Within optB86b-vdW, a (110) film of TiRu2Ge (about 8 Å thick) is found to have a density of states within about 0.2 eV of the Fermi level of 0.555 states/eV per atom.

Within HISS+SOC, Nb₃V₂Tl (space group No. 65) is found to have a calculated band gap of 0.00 eV.

Within r2SCAN+rVV10, SnPb5Se8 (space group C2/m) is found to have an energy of formation of -0.46 eV per atom.

In experiments on undoped CdSnP2 (chalcopyrite, I-42d), the band gap is 1.17 eV (298 K, direct). Within DD-RSH-CAM, W replacing Sn (WSn) in chalcopyrite CdSnP₂ (space group No. 122) (on 1 of 8 sublattice sites) is found to have a calculated widest gap near the Fermi level of 0.650 eV, a calculated gap between filled and empty levels of 0.650 eV, a net spin moment of the cell of 2 μB and a largest spin moment on one atom of 1.074 μB.

A neutral Ru-on-As antisite (RuAs) in ThCr2Si2-type BaRu₂As₂ (25-atom simulation cell, with respect to the elemental phases) was studied in PET-MAD-S 1.6 (machine-learned potential), where its defect formation energy equals 4.08 eV.

YAl(001) (space group No. 63) (film thickness 11.0 Å) was studied in PBEsol, where its mean distance to the nearest neighbour equals 2.890 Å, its distance between the film's outermost nuclei equals 8.959 Å and its shortest distance between two atoms equals 2.701 Å.

Within r2SCAN, a neutral vacant Ga site (VGa) (site 3 of 3) in ordered In₀.₅Ga₀.₃₇₅Al₀.₁₂₅Se (space group No. 111) (32-atom host supercell) is found to have a density of states within about 0.4 eV of the Fermi level of 0.383 states/eV per atom.

The (11-20) surface of Ba2AuN (space group R-3m) (10.0 Å film) was studied in HSE06, where its electron affinity equals 2.00 eV.

Within r2SCAN, SrPd₂In(101̄0) (space group No. 194) (film thickness 7.9 Å) is found to have a mean distance to the nearest neighbour of 2.781 Å, a distance between the film's outermost nuclei of 6.089 Å and a shortest distance between two atoms of 2.671 Å.

Within GAM, LiCdBO₃(110) (space group No. 2) (film thickness 8.8 Å) is found to have a calculated smallest direct gap of 2.525 eV.

A neutral vacant Si site (VSi) (site 7 of 8) in SnSi₈C (space group No. 8) (30-atom host supercell) was studied in r2SCAN, where its density of states within about 0.4 eV of the Fermi level equals 0.284 states/eV per atom.

A thin film exposing the (001) face of Cu₃Sn (around 10 angstroms thick, outermost tin swapped out for aluminum) was studied in HSE06 (remark: doubtful), where its density of states within about 0.2 eV of the Fermi level equals 0.255 states/eV per atom.

Within PET-OMAD-S (machine-learned potential), ordered Ta₀.₅Nb₀.₅W(110) (space group No. 123) (film thickness 6.8 Å) is found to have a surface energy of 2.99 J/m².

Within LDA, As replacing S (AsS) in a sheet of HfZr₂S₃Se₃ (on 1 of 12 sublattice sites) (remark: doubtful) is found to have a work function of 6.21 eV.

Ti₃CN₂(100) (space group No. 129) (film thickness 9.0 Å) was studied in HSE12s, where its density of states within about 0.2 eV of the Fermi level equals 0.322 states/eV per atom.

A neutral He interstitial defect (Heᵢ) in Ti₂Pd₃Ag (space group No. 123) (24-atom host supercell) was studied in PBEsol, where its density of states within about 0.4 eV of the Fermi level equals 0.935 states/eV per atom.

Within r2SCAN, LaY₅Ir₂O₁₄ (space group No. 12) is found to have a volume of 13.0 Å³ per atom.

A neutral Sc-on-Nb antisite (ScNb) in ScNbSi (space group No. 139) (30-atom host supercell) was studied in PBEsol, where its density of states within about 0.4 eV of the Fermi level equals 0.859 states/eV per atom.

Within r2SCAN, Y2PbTe4 (space group C2/m) (remark: doubtful: it includes the strain energy of another functional's geometry) is found to have an energy of formation of -1.33 eV per atom.

Within PET-MAD-S 1.6 (machine-learned potential), Ca₄ZrPd₅ (space group No. 123) is found to have a bulk modulus of 69 GPa.

Within N12-SX, Nb₃W₃PtAl (space group No. 146) (remark: doubtful: it includes the strain energy of another functional's geometry) is found to have an energy of mixing from W6PtAl and Nb6PtAl in the Pm-3 structure of 42.93 meV/atom.

Within r2SCAN, ordered Sr₀.₃₇₅Ca₀.₆₂₅(112̄0) (space group No. 166) (film thickness 10.0 Å) (remark: doubtful) is found to have a density of states within about 0.2 eV of the Fermi level of 1.454 states/eV per atom.

A neutral B interstitial defect (Bᵢ) in Zr₃NiAuCuAl₃ (space group No. 143) (27-atom simulation cell, with respect to the elemental phases) was studied in PBEsol, where its defect formation energy equals 0.59 eV.

Within SevenNet-l3i5 (machine-learned potential), Zr₃MnAl₃Si₂ (space group No. 189) is found to have an elastic constant C44 of 69.21 GPa, a Poisson's ratio (Hill average) of 0.322, a longitudinal speed of sound in a polycrystal of 6.072 km/s, a transverse speed of sound in a polycrystal of 3.109 km/s and an elastic Debye temperature of 404.4 K.